Computed values

formula; method; remark; E_seg relative to the most stable bulk Ir site (negative = bound) [eV]
carbon grain boundary diffusion in fcc iridium at the Σ9 (221)[1-10] symmetric tilt GB; r2SCAN; this method missed its lab check; -1.74